Crystal  Symmetry  System  Method  Result
H in W with 11 ppm vacancies at 480 °C  -  -  DFT-PBE  migration energy 0.159 eV; trap binding energy 1.29 eV
Si: silicon with 2 B added and 4 Si removed, in charge state −1, structure 833fc1  -  -  Ours   (PBEsol)  E_rel (start = 0) -0.25 eV
Ba2Pb2ZnF10  I4/mmm  -  DFT (r2SCAN)  calculated direct gap E_g^dir 5.31 eV
LaRhGe2  Cmcm  (131)-oriented surface  DFT (r2SCAN)  surface energy 1.1 J/m2